Computed values

According to WC, MoSi3C4 (11-20) in P3m1, trigonal (6.2 Å thick film) has a VBM depth below vacuum of 4.9 eV. At the PBEsol level, ordered VTa0.5Nb0.5O4 in C222, orthorhombic shows a mean atomic volume of 12 Å3/atom.